Simulation summary

r2SCAN gives CuAmOSe in P4/nmm, No. 129 a lightness in the CIE L*a*b* color space of 56, an a* coordinate in CIELAB color space of -1, a b* (CIELAB color) of -9 and a colour coordinate C* (CIELAB) of 9.
r2SCAN shifted to the HSE06 gap predicts that Ba₂BiGa₁₁O₂₀ in Cm, No. 8 has a refractive index at 589 nm for light polarized along b of 1.87, a RI at 589 nm (vibration direction 23° from a) of 1.87 and a RI at 589 nm (41° from the c axis) of 1.89.